WMo2ReS8 in P3m1, -0.5% biaxial strain in the (0001) plane | PBE+D3(BJ) | calculated energy gap: 0.00 eV
WS2 in P6_3/mmc, shear strain of +3% between the [11-20] and [0001] directions | HSE06@PBE | calculated energy gap: 1.33 eV; vs experimental value: unstrained WS2 (P63/mmc): band gap = 1.4 eV (indirect, bulk)
GeSi2C2Sn in Cm, +1.5% axial strain along [010] at fixed cross-section | r²SCAN | calculated energy gap: 0.00 eV
CdZnO2 in P3m1 | HSEsol | calculated energy gap: 1.37 eV